rhombohedral CsBeBr$_3$ (R3m, #160), neutral bromine vacancy, 35-atom cell, from the pure elements
functional: hybrid DFT (HSE06)
remark: doubtful: it includes the strain energy of another functional's geometry
formation energy E$_f$: 3.68 eV

2H-NbTe$_2$ (P6$_3$/mmc, #194), neutral niobium vacancy, 24-atom cell, Te-rich
functional: vdW-DF-cx
remark: doubtful: it includes the strain energy of another functional's geometry
formation energy E$_f$: 1.32 eV

trigonal La$_3$N$_2$S (P$\bar{3}$m1, #164), neutral sulfur vacancy, 24-atom cell, from the pure elements
functional: hybrid DFT (HSE06)
remark: doubtful: it includes the strain energy of another functional's geometry
formation energy E$_f$: 4.90 eV

Hf8CN7 (P2/m), neutral Hf vacancy (site 4 of 4), 32-atom cell, from the pure elements
functional: r²SCAN-L
remark: doubtful: it includes the strain energy of another functional's geometry
formation energy E$_f$: 4.27 eV

tetragonal Sr$_2$IrCu$_3$Ga$_4$ (P$\bar{4}$m2, #115), neutral interstitial iridium, 30-atom cell, from the pure elements
functional: hybrid DFT (HSE06)
remark: doubtful: it includes the strain energy of another functional's geometry
formation energy E$_f$: 0.71 eV

LaAgSb2 (P4/nmm), neutral Sb vacancy (4-fold site), 32-atom cell, from the pure elements
functional: PET-MAD-S 1.6 (machine-learned potential)
formation energy E$_f$: 2.25 eV

Cd5ZnS6 (Pm), neutral Cd interstitial, 24-atom cell, from the pure elements
functional: hybrid DFT (HSE06)
remark: doubtful: it includes the strain energy of another functional's geometry
formation energy E$_f$: 3.33 eV

tetragonal Y$_8$Sn$_5$Bi (I$\bar{4}$, #82), neutral interstitial hydrogen, 28-atom cell, from the pure elements
functional: DFT (PBEsol)
formation energy E$_f$: -0.42 eV